We ran rVV10 on NbAgAu [No. 194] and found that its volume is 18.0 Å3/atom.
When hexagonal Mn3Ge (+0.8% isotropic strain within the (0001) plane) is calculated with PET-OMat-S (machine-learned potential), the energy relative to the unstrained structure is 0.133 meV per atom and the mean in-plane stress σ∥ (positive = tensile) is 0.555 GPa.
When Zr2PtSi2 [No. 71] is calculated with r2SCAN+SOC, the volume is 16.9 Å3/atom.
When NiAuBi3 [P21/m] (+4.5% shear strain between [010] and [001]) is calculated with DFT-HSE06, the DOS within ~0.2 eV of EF is 0.361 states/eV per atom, the energy relative to the unstrained structure is 1.428 meV per atom and the τ_shear is 0.468 GPa.
When Y2RuPtZn [No. 44] is calculated with PET-OMat-S (machine-learned potential), the formation energy per atom is -0.73 eV per atom.
When Zr3TiC [No. 221] is calculated with DFT-PBEsol (remark: without LO-TO splitting), the maximum zone-center phonon frequency (no LO-TO splitting) is 547 cm^-1.
We ran DFT-HSE06 on CdZn3SeTe3 [Amm2] and found that its volume is 29.0 Å3/atom.
We ran Stillinger-Weber (force field) on CdHgZn2Te4 [No. 8] (uniaxial strain ε = -1% along [100]) and found that its lowest optical phonon frequency at Γ (imaginary shown as negative) is 46.68 cm^-1.
We ran DFT-PBEsol on Mg2Hg2S3Se [No. 156] and found that its lowest optical phonon frequency at Γ (imaginary shown as negative) is 21.08 cm^-1.
We ran HISS on Nb5Cr [No. 65] and found that its volume is 16.9 Å3/atom.
When Ba2NH [No. 164] is calculated with WC+SOC, the computed direct gap Eg,dir is 1.464 eV.
We ran DFT-PBEsol on CoNi3Ag2 [P2/m] (on the lattice of CoNi3Cu2) and found that its lowest optical phonon frequency at Γ (imaginary shown as negative) is 97.73 cm^-1.